First-principles data

At the r²SCAN level, BaTa2O6 (space group P-31m) shows a mean electron effective mass of 5.30 m_e.